{"compound": "L12 Ni3Pd", "space_group": "Pm-3m", "method": "DFT (r2SCAN)", "lowest optical-branch frequency at the BZ center (negative for an imaginary mode) [cm⁻¹]": 163.5}
{"compound": "ordered Ta0.625Nb0.375", "space_group": "P4/mmm, tetragonal", "method": "DFT-PBEsol", "lowest optical-branch frequency at the BZ center (negative for an imaginary mode) [cm⁻¹]": 37.62, "300 K lattice-scattering resistivity in the basal plane [μΩ-cm]": 15.46, "c-axis electron-phonon resistivity at room temperature [μΩ-cm]": 16.80, "electron-phonon coupling constant λ": 1.054, "electronic MFP λe (T = 300 K) [nm]": 2.994}
{"compound": "TaNi6Cd", "space_group": "P4/mmm, tetragonal", "method": "MACE-MPA-0 (machine-learned potential)", "lowest optical-branch frequency at the BZ center (negative for an imaginary mode) [cm⁻¹]": 102.1}
{"compound": "lithium indium oxide (LiInO2)", "space_group": "I-42d, tetragonal", "method": "r2SCAN+D3(BJ)", "lowest optical-branch frequency at the BZ center (negative for an imaginary mode) [cm⁻¹]": 119.3, "mean electronic dielectric constant ε∞": 3.720, "polarization-averaged long-wavelength refractive index": 1.929, "double refraction (ne − no)": 0.039}
{"compound": "LaBiO2S", "space_group": "P3m1, trigonal", "method": "DFT-PBEsol", "lowest optical-branch frequency at the BZ center (negative for an imaginary mode) [cm⁻¹]": 76.85, "mean electronic dielectric constant ε∞": 7.380, "Tr(κL)/3 at room temperature [W m-1 K-1]": 2.834, "κL perpendicular to c at room temperature [W m-1 K-1]": 2.993, "κph ∥ c at room temperature [W m-1 K-1]": 2.515, "average lattice thermal conductivity of the isotopically pure crystal at room temperature [W m-1 K-1]": 2.835}
{"compound": "AlB4N5", "space_group": "I-4, tetragonal", "system": "pressure: 8 GPa", "method": "DFT (r2SCAN)", "lowest optical-branch frequency at the BZ center (negative for an imaginary mode) [cm⁻¹]": 471.3, "Tr(κL)/3 at room temperature [W m-1 K-1]": 206.4, "κL perpendicular to c at room temperature [W m-1 K-1]": 207.1, "κph ∥ c at room temperature [W m-1 K-1]": 204.9, "average lattice thermal conductivity of the isotopically pure crystal at room temperature [W m-1 K-1]": 224.4}
{"compound": "BiRhI6", "space_group": "C2, monoclinic", "system": "[100] axis strained by -2.25%, remaining dimensions unchanged", "method": "HSE06+D3(BJ)", "lowest optical-branch frequency at the BZ center (negative for an imaginary mode) [cm⁻¹]": 23.12}
{"compound": "LiAg2Ga3O6", "space_group": "C2/m, monoclinic", "method": "r2SCAN+D4", "lowest optical-branch frequency at the BZ center (negative for an imaginary mode) [cm⁻¹]": 85.69, "mean electronic dielectric constant ε∞": 4.577, "polarization-averaged long-wavelength refractive index": 2.139}
{"compound": "SbTeCl", "space_group": "C2/m, monoclinic", "system": "with the lattice vectors of SbSeCl", "method": "rVV10", "lowest optical-branch frequency at the BZ center (negative for an imaginary mode) [cm⁻¹]": 40.95}
{"compound": "LuWO4", "space_group": "P2/c, monoclinic", "method": "PET-OMAD-S (machine-learned potential)", "lowest optical-branch frequency at the BZ center (negative for an imaginary mode) [cm⁻¹]": 57.07}
{"compound": "barium aluminate (BaAl2O4)", "space_group": "C2, monoclinic", "system": "ε_[001] = -3.6%, uniaxial", "method": "DFT-PBEsol", "lowest optical-branch frequency at the BZ center (negative for an imaginary mode) [cm⁻¹]": 68.52, "mean electronic dielectric constant ε∞": 3.086, "polarization-averaged long-wavelength refractive index": 1.757, "observed": "unstrained BaAl2O4 (P63): refractive index = 1.683 (at 589 nm)"}
{"compound": "CdInAlTe4", "space_group": "I-4, tetragonal", "system": "with the lattice vectors of ZnInAlTe4", "method": "PET-MAD-S 1.6 (machine-learned potential)", "lowest optical-branch frequency at the BZ center (negative for an imaginary mode) [cm⁻¹]": 52.58}
{"compound": "Ag2PbSe2O8", "space_group": "R-3m", "method": "DFT (r2SCAN)", "lowest optical-branch frequency at the BZ center (negative for an imaginary mode) [cm⁻¹]": -105.3, "mean electronic dielectric constant ε∞": 3.983, "polarization-averaged long-wavelength refractive index": 1.996, "double refraction (ne − no)": 0.012}
{"compound": "Rb3AuI2", "space_group": "Immm, orthorhombic", "method": "SG4", "lowest optical-branch frequency at the BZ center (negative for an imaginary mode) [cm⁻¹]": 29.92}
{"compound": "Co2SnGe2", "space_group": "P-3m1, trigonal", "method": "PET-OMat-S (machine-learned potential)", "lowest optical-branch frequency at the BZ center (negative for an imaginary mode) [cm⁻¹]": 36.35}
{"compound": "HfPdNiGa", "space_group": "F-43m, cubic", "method": "vdW-DF2", "lowest optical-branch frequency at the BZ center (negative for an imaginary mode) [cm⁻¹]": 81.13}
{"compound": "CrB4", "space_group": "Immm", "method": "MACE-MPA-0 (machine-learned potential)", "lowest optical-branch frequency at the BZ center (negative for an imaginary mode) [cm⁻¹]": 368.9}
{"compound": "ordered AlP0.25As0.75", "space_group": "R3m, rhombohedral", "method": "PET-OMAD-S (machine-learned potential)", "lowest optical-branch frequency at the BZ center (negative for an imaginary mode) [cm⁻¹]": 55.62, "Tr(κL)/3 at room temperature [W m-1 K-1]": 43.39, "κL perpendicular to c at room temperature [W m-1 K-1]": 49.02, "average lattice thermal conductivity of the isotopically pure crystal at room temperature [W m-1 K-1]": 43.39}
{"compound": "Mg2GeO4", "space_group": "Fd-3m", "system": "+3% uniaxial strain along [001], other dimensions held", "method": "rigid-ion Morse (force field)", "lowest optical-branch frequency at the BZ center (negative for an imaginary mode) [cm⁻¹]": 183.5}
{"compound": "CdHg6Se5Te2", "space_group": "R3m, rhombohedral", "system": "with the lattice vectors of MgHg6Se5Te2", "method": "SevenNet-l3i5 (machine-learned potential)", "lowest optical-branch frequency at the BZ center (negative for an imaginary mode) [cm⁻¹]": 13.19}
{"compound": "HfPt2Si2", "space_group": "I4/mmm, tetragonal", "method": "MACE-MPA-0 (machine-learned potential)", "lowest optical-branch frequency at the BZ center (negative for an imaginary mode) [cm⁻¹]": 22.54}
{"compound": "V2Ag3Zn", "space_group": "P4/mmm, tetragonal", "method": "DFT-PBEsol", "remark": "not the ground state; doubtful", "lowest optical-branch frequency at the BZ center (negative for an imaginary mode) [cm⁻¹]": 65.65}
{"compound": "MgIr2Ga", "space_group": "P4/mmm, tetragonal", "system": "under biaxial strain of -1.5% in the (100) plane", "method": "DFT-PBEsol", "lowest optical-branch frequency at the BZ center (negative for an imaginary mode) [cm⁻¹]": 83.23}
{"compound": "TlHCl", "space_group": "I4/mmm, tetragonal", "method": "WC", "lowest optical-branch frequency at the BZ center (negative for an imaginary mode) [cm⁻¹]": 25.75}
{"compound": "ordered Cs0.5Rb0.25K0.25F", "space_group": "P2/m, monoclinic", "method": "DFT (r2SCAN)", "lowest optical-branch frequency at the BZ center (negative for an imaginary mode) [cm⁻¹]": 44.74}
{"compound": "ordered ZrPTe0.5Se0.5", "space_group": "Imm2, orthorhombic", "method": "DFT (r2SCAN)", "lowest optical-branch frequency at the BZ center (negative for an imaginary mode) [cm⁻¹]": 107.7}
{"compound": "antimony trifluoride (SbF3)", "space_group": "Ama2, orthorhombic", "method": "BEEF-vdW", "lowest optical-branch frequency at the BZ center (negative for an imaginary mode) [cm⁻¹]": 53.63}
{"compound": "Ti5Ge", "space_group": "Cmmm, orthorhombic", "method": "DFT-PBEsol", "lowest optical-branch frequency at the BZ center (negative for an imaginary mode) [cm⁻¹]": 146.0}
{"compound": "V5Pd", "space_group": "Cmmm, orthorhombic", "method": "MEAM (force field)", "remark": "doubtful: it relaxed to a cell whose proportions differ from the given one's by over 8%", "lowest optical-branch frequency at the BZ center (negative for an imaginary mode) [cm⁻¹]": 141.3}
{"compound": "Hf2GaSb3", "space_group": "P-4m2, tetragonal", "system": "pressure: 1.5 GPa", "method": "DFT-PBEsol", "lowest optical-branch frequency at the BZ center (negative for an imaginary mode) [cm⁻¹]": 80.35}
{"compound": "Ca4Au", "space_group": "Pm-3m, cubic", "method": "DFT (r2SCAN)", "lowest optical-branch frequency at the BZ center (negative for an imaginary mode) [cm⁻¹]": 47.64}
{"compound": "ordered Ge0.5Si0.5O2", "space_group": "Cmmm, orthorhombic", "method": "DFT (r2SCAN)", "lowest optical-branch frequency at the BZ center (negative for an imaginary mode) [cm⁻¹]": 195.8, "Tr(κL)/3 at room temperature [W m-1 K-1]": 52.30, "average lattice thermal conductivity of the isotopically pure crystal at room temperature [W m-1 K-1]": 54.74}